DFT results

According to derived from displacements and Berry phases for the dielectric response (r²SCAN+U), NiTa<sub>2</sub>O<sub>6</sub> (P321) has an average polar-mode frequency ⟨ω⟩ of 152 cm^-1.

According to derived from displacements and Berry phases for the dielectric response (r²SCAN+U), Gd<sub>2</sub>CuTiO<sub>6</sub> (Pmc2<sub>1</sub>) has an average polar-mode frequency ⟨ω⟩ of 201 cm^-1.